{"compound": "Pt₂NiIrAl₆ intermetallic", "space_group": "P3m1", "method": "r2SCAN+rVV10", "E_f [eV/atom]": -0.89}